Calculated properties

We ran PBE on CoPdPt6Si8 (Pm) (remark: doubtful: it includes the strain energy of another functional's geometry) and found that its formation energy is -0.61 eV per atom.